Computed values

Formula; Symmetry; Case; Functional; Unit cell dimension a [Å]; c lattice constant [Å]; Volumetric mass density [g/cm³]; Average nearest-neighbor distance [Å]; Minimum distance from Pt to its nearest neighbors [Å]; Longest center-to-vertex distance in the Pt coordination polyhedron [Å]
Pt3NiAl4; R3; -1% [1-100] uniaxial strain; PBEsol; 6.761; 8.340; 11.27; 2.507; 2.497; 3.012